DFT results

| formula | space group | case | method | remark | result |
|---|---|---|---|---|---|
| monoclinic Sr2IrIn2 | C2/m | - | HSE12s | - | volume 29.1 Å³ per atom |
| orthorhombic Mg2TiO4 | Pbam | - | r2SCAN meta-GGA | - | lattice constant a 5.089 Å; lattice constant b 9.531 Å; lattice constant c 2.941 Å |
| orthorhombic PbCdSn2Te4 | Pmmm | - | MS-PBEl | - | volume 31.5 Å³ per atom |
| rhombohedral Zr3N2 | R-3c | (0001) slab, film 10.4 angstroms in thickness | DFT (PBEsol) | - | density of states within about 0.2 eV of the Fermi level 0.754 states/eV per atom |
| ZrAuAl2 | - | (001)-oriented slab, ~13 Å thick, indexed on the ordered crystal's axes, outermost Al replaced by Sn | HSE06 hybrid DFT | - | work function 4.65 eV |
| rhombohedral ZnReF6 | R-3 | cadmium-for-zinc substitution (Cd(Zn)), 1 out of 4 | MACE-MPA-0 (machine-learned potential) | - | substitution energy 0.41 eV |
| Au2Zn3 | P-3m1 | (0001) surface, 10.6 Å film | HSE06 hybrid DFT | doubtful | density of states within about 0.2 eV of the Fermi level 0.281 states/eV per atom |
| hexagonal Nb2Cu3Al | P6_3/mmc | - | r2SCAN meta-GGA | - | density of states within about 0.4 eV of the Fermi level 0.780 states/eV per atom; spin polarisation near the Fermi level -41.59 %; largest spin moment on one atom 0.630 μB |
| hexagonal Sc4GaGeC2 | P-6m2 | (11-20) slab, film 4.9 angstroms in thickness | HSE06 hybrid DFT | doubtful | work function 3.22 eV |
| monoclinic Ti2VSn2S10 | C2/m | ultrathin sheet, 1 layer thick | rVV10 | - | cleavage energy 0.39 J/m² |
| Ta3WSe8 | - | neutral missing tantalum atom (v(Ta)) (site 1 of 3) in a sheet, simulation box of 36 atoms | DFT (PBEsol) | - | density of states within about 0.4 eV of the Fermi level 0.495 states/eV per atom |
| PbO2 | - | (010) film, about 15 Å thick | DFT (PBEsol) | - | electron affinity 7.15 eV |
| orthorhombic SnGe2Se2Te | Cmc2_1 | (110) slab, film 11.4 angstroms in thickness | r2SCAN meta-GGA | - | electron affinity 3.64 eV |
| hexagonal RbZnP | P-6m2 | (11-20) slab, film 10.1 angstroms in thickness | DFT (PBEsol) | - | calculated band gap 1.18 eV |
| hexagonal Nb3SnS6 | P6_322 | tantalum-for-niobium substitution (Ta(Nb)) (site 2 of 2), 1 out of 12 | HISS | - | density of states within about 0.4 eV of the Fermi level 0.254 states/eV per atom |
| GeSi7 | R3m | Al substituting for Si (site 12 of 14), 1 in 42 | HSE06 hybrid DFT | doubtful | calculated widest gap near the Fermi level 0.819 eV |